polar orthorhombic (Pca21) HfO2 with Y on 3.12% of the cation sites, Sc on 3.12% of the cation sites and compensating vacancies on 1.56% of the O sites, stress-free, one quasi-random Hf30YScO63 cell, uniform polarization reversal with oxygen crossing the cation planes, through Pbcm by GGA-PBEsol (remark: not checked against measurements) => switching barrier 165.8 meV per formula unit, energy of the reversed state relative to the start, with the dopants left in place 2.8 meV per formula unit, spontaneous polarization (half the charge switched along c) 67.1 μC/cm²
Hf<sub>0.5</sub>Zr<sub>0.5</sub>O<sub>2</sub>:Ce (Pca2₁, Ce on 25% of cation sites), stress-free, single Hf<sub>12</sub>Zr<sub>12</sub>Ce<sub>8</sub>O<sub>64</sub> special quasirandom structure, collective polarization reversal through the Pbcm intermediate with oxygen crossing the cation planes by HSE06 on r2SCAN+rVV10 geometries (remark: not checked against measurements) => switching barrier 169.3 meV per formula unit
cation–anion codoped Pca2₁ Hf<sub>0.5</sub>Zr<sub>0.5</sub>O<sub>2</sub> (Ta on 3.12% of cation sites, N on 1.56% of anion sites), zero pressure, single Zr<sub>16</sub>Hf<sub>15</sub>TaO<sub>63</sub>N SQS realization, uniform (no nucleation or domain walls) switching through the tetragonal phase by r2SCAN meta-GGA (remark: not checked against measurements) => switching barrier 59.4 meV per formula unit, energy of the reversed state relative to the start, with the dopants left in place -0.1 meV per formula unit, spontaneous polarization (half the charge switched along c) 51.7 μC/cm²
La,Y-codoped polar orthorhombic (Pca2_1) Hf<sub>0.5</sub>Zr<sub>0.5</sub>O<sub>2</sub> with La on 3.12% and Y on 3.12% of the cation sites and compensating vacancies on 1.56% of the O sites, stress-free, single Hf<sub>15</sub>Zr<sub>15</sub>LaYO<sub>63</sub> special quasirandom structure, collective polarization reversal through the Pbcm intermediate with oxygen crossing the cation planes by GGA-PBEsol (remark: not checked against measurements) => switching barrier 142.6 meV per formula unit, energy of the reversed state relative to the start, with the dopants left in place -2.4 meV per formula unit, spontaneous polarization (half the charge switched along c) 65.9 μC/cm²
wurtzite Al<sub>0.75</sub>Sc<sub>0.25</sub>N co-doped with Zn on 2.08% of cation sites and O on 2.08% of anion sites, zero pressure, single Al<sub>35</sub>Sc<sub>12</sub>ZnN<sub>47</sub>O SQS realization, uniform (no nucleation or domain walls) switching through the layered hexagonal structure by r2SCAN meta-GGA (remark: not checked against measurements) => switching barrier 137.6 meV per formula unit, energy of the reversed state relative to the start, with the dopants left in place 10.9 meV per formula unit
polar orthorhombic (Pca21) ZrO<sub>2</sub> with Sc on 12.5% of the cation sites and Ta on 12.5% of the cation sites, fully relaxed, one Zr<sub>24</sub>Sc<sub>4</sub>Ta<sub>4</sub>O<sub>64</sub> SQS, lowest unconstrained polarization switching pathway found for 32 f.u. by r2SCAN+rVV10 (remark: not checked against measurements; the saddle is unconfirmed) => switching barrier 39.6 meV per formula unit
polar orthorhombic (Pca21) Hf0.5Zr0.5O2 with Mg on 6.25% of the cation sites and compensating vacancies on 3.12% of the O sites, stress-free, one quasi-random Hf15Zr15Mg2O62 cell, uniform polarization reversal through the tetragonal structure by GGA-PBEsol (remark: not checked against measurements; the tetragonal structure is distorted) => switching barrier 31.8 meV per formula unit, energy of the reversed state relative to the start, with the dopants left in place 5.0 meV per formula unit, spontaneous polarization (half the charge switched along c) 46.3 μC/cm²
Hf<sub>0.5</sub>Zr<sub>0.5</sub>O<sub>2</sub>:Ce (Pca2₁, Ce on 6.25% of cation sites), biaxially strained (+2%) (111) film, single Hf<sub>15</sub>Zr<sub>15</sub>Ce<sub>2</sub>O<sub>64</sub> SQS, coherent polarization reversal, O-crossing path through Pbcm (cation planes traversed) by r2SCAN+rVV10 (remark: not checked against measurements) => switching barrier 160.2 meV per formula unit, energy of the reversed state relative to the start, with the dopants left in place -6.4 meV per formula unit, spontaneous polarization (half the charge switched along c) 72.3 μC/cm², spontaneous polarization (normal to the film) 41.2 μC/cm²
wurtzite Al0.67Sc0.33N with Lu on 12.5% of the cation sites, stress-free, one quasi-random Al26Sc16Lu6N48 cell, uniform polarization reversal through the layered hexagonal structure by r2SCAN+rVV10 (remark: not checked against measurements) => switching barrier 70.7 meV per formula unit, energy of the reversed state relative to the start, with the dopants left in place 5.1 meV per formula unit, spontaneous polarization (half the charge switched along c) 94.4 μC/cm²
La,Sc-codoped polar orthorhombic (Pca2_1) Hf<sub>0.5</sub>Zr<sub>0.5</sub>O<sub>2</sub> with La on 6.25% and Sc on 6.25% of the cation sites and compensating vacancies on 3.12% of the O sites, stress-free, single Hf<sub>14</sub>Zr<sub>14</sub>La<sub>2</sub>Sc<sub>2</sub>O<sub>62</sub> special quasirandom structure, collective polarization reversal through the Pbcm intermediate with oxygen crossing the cation planes by HSE06 on r2SCAN+rVV10 geometries (remark: not checked against measurements; the polar phase is strongly distorted) => switching barrier 168.4 meV per formula unit
wurtzite AlN with Mg on 12.5% of the cation sites and Mo on 4.17% of the cation sites, stress-free, one quasi-random Al40Mg6Mo2N48 cell, uniform polarization reversal through the layered hexagonal structure by r2SCAN+rVV10 (remark: not checked against measurements) => switching barrier 136.3 meV per formula unit, energy of the reversed state relative to the start, with the dopants left in place 2.6 meV per formula unit, spontaneous polarization (half the charge switched along c) 126.2 μC/cm²
polar orthorhombic (Pca21) Hf0.5Zr0.5O2 with Ca on 3.12% of the cation sites and compensating vacancies on 1.56% of the O sites, (111) film at -1% biaxial strain, one quasi-random Zr16Hf15CaO63 cell, uniform polarization reversal with the polar and spacer layers swapping roles by r2SCAN+rVV10 (remark: not checked against measurements) => switching barrier 53.8 meV per formula unit, energy of the reversed state relative to the start, with the dopants left in place 21.6 meV per formula unit, spontaneous polarization (half the charge switched along c) 51.1 μC/cm², spontaneous polarization (normal to the film) 30.1 μC/cm²
polar orthorhombic (Pca21) Hf0.5Zr0.5O2 with Sb on 18.8% of the cation sites and compensating vacancies on 4.69% of the O sites, stress-free, one quasi-random Hf13Zr13Sb6O61 cell, lowest unconstrained path found for polarization reversal in 32 formula units by DFT-LDA (remark: not checked against measurements) => switching barrier 68.3 meV per formula unit
cation–anion codoped Pca2₁ HfO<sub>2</sub> (Y on 12.5% of cation sites, F on 6.25% of anion sites), fully relaxed, one Hf<sub>28</sub>Y<sub>4</sub>O<sub>60</sub>F<sub>4</sub> SQS, lowest unconstrained polarization switching pathway found for 32 f.u. by r2SCAN meta-GGA (remark: not checked against measurements) => switching barrier 61.5 meV per formula unit
scandium-doped wurtzite AlN (25% of cation sites) with dopants filling consecutive basal planes in turn, zero stress, Al<sub>36</sub>Sc<sub>12</sub>N<sub>48</sub> supercell, lowest-energy unconstrained polarization switching path found for 48 formula units by r2SCAN meta-GGA (remark: not checked against measurements) => switching barrier 65.1 meV per formula unit
ferroelectric orthorhombic (Pca2_1) ZrO<sub>2</sub> with 3.12% uncompensated oxygen vacancies (per O site), stress-free Zr<sub>32</sub>O<sub>62</sub> supercell, uniform polarization switching through the Pbcm phase, oxygen passing through the cation planes by GGA-PBEsol (remark: not checked against measurements) => switching barrier 112.8 meV per formula unit, energy of the reversed state relative to the start, with the dopants left in place 2.4 meV per formula unit, spontaneous polarization (half the charge switched along c) 64.1 μC/cm²
polar orthorhombic (Pca21) Hf0.5Zr0.5O2 with Lu on 12.5% of the cation sites and Ta on 12.5% of the cation sites, stress-free, one quasi-random Hf12Zr12Lu4Ta4O64 cell, uniform polarization reversal with the polar and spacer layers swapping roles by HSE06 on r2SCAN+rVV10 geometries (remark: not checked against measurements; may be too low, as this method's own top may lie elsewhere; another path to the same state is lower) => switching barrier 27.9 meV per formula unit
polar orthorhombic (Pca21) HfO2 with Sn on 12.5% of the cation sites, stress-free, one quasi-random Hf28Sn4O64 cell, lowest unconstrained path found for polarization reversal in 32 formula units by GGA-PBEsol (remark: not checked against measurements; the saddle is unconfirmed) => switching barrier 47.7 meV per formula unit
polar orthorhombic (Pca21) ZrO2 with Ca on 3.12% of the cation sites and compensating vacancies on 1.56% of the O sites, (111) film at +1% biaxial strain, one quasi-random Zr31CaO63 cell, lowest unconstrained path found for polarization reversal in 32 formula units by r2SCAN+rVV10 (remark: not checked against measurements) => switching barrier 21.5 meV per formula unit
Y,Ti-codoped polar orthorhombic (Pca2_1) ZrO<sub>2</sub> with Y on 12.5% and Ti on 6.25% of the cation sites and compensating vacancies on 3.12% of the O sites, fully relaxed, one Zr<sub>26</sub>Y<sub>4</sub>Ti<sub>2</sub>O<sub>62</sub> SQS, lowest unconstrained polarization switching pathway found for 32 f.u. by r2SCAN meta-GGA (remark: not checked against measurements; the polar phase is strongly distorted) => switching barrier 53.4 meV per formula unit
Ca/Si co-substituted wurtzite AlN with cation-site fractions of 8.33% Ca and 8.33% Si, -2% biaxially strained (0001) film, disorder represented by a single Al<sub>40</sub>Ca<sub>4</sub>Si<sub>4</sub>N<sub>48</sub> SQS, concerted polarization flip through the flat-layered hexagonal structure by HSE06 on r2SCAN+rVV10 geometries (remark: not checked against measurements) => switching barrier 625.9 meV per formula unit
polar o-Hf<sub>0.5</sub>Zr<sub>0.5</sub>O<sub>2</sub> with 3.12% of the cations replaced by Cd and 1.56% of the O sites left vacant as compensation, zero pressure, single Zr<sub>16</sub>Hf<sub>15</sub>CdO<sub>63</sub> SQS realization, uniform (no nucleation or domain walls) switching through the tetragonal phase by DFT-LDA (remark: not checked against measurements) => switching barrier 44.0 meV per formula unit, energy of the reversed state relative to the start, with the dopants left in place 11.6 meV per formula unit, spontaneous polarization (half the charge switched along c) 52.1 μC/cm²
wurtzite GaN doped with 41.7% Sc on the cation sites, -3% biaxially strained (0001) film, disorder represented by a single Ga<sub>28</sub>Sc<sub>20</sub>N<sub>48</sub> SQS, concerted polarization flip through the flat-layered hexagonal structure by HSE06 on r2SCAN+rVV10 geometries (remark: not checked against measurements) => switching barrier 465.5 meV per formula unit
wurtzite Al<sub>0.75</sub>Sc<sub>0.25</sub>N doped with 16.7% La on the cation sites, +1% biaxially strained (0001) film, disorder represented by a single Al<sub>28</sub>Sc<sub>12</sub>La<sub>8</sub>N<sub>48</sub> SQS, concerted polarization flip through the flat-layered hexagonal structure by DFT-LDA (remark: not checked against measurements) => switching barrier 227.5 meV per formula unit, energy of the reversed state relative to the start, with the dopants left in place -5.1 meV per formula unit, spontaneous polarization (half the charge switched along c) 97.7 μC/cm²